Calculated properties

PET-OMat-S (machine-learned potential) gives neutral antisite selenium on the molybdenum sublattice in hexagonal TaMoSe$_{4}$ (space group P$\bar{6}$m2) (24-atom supercell, elemental reference states) (remark: doubtful: it includes the strain energy of another functional's geometry) a formation enthalpy of 4.53 eV.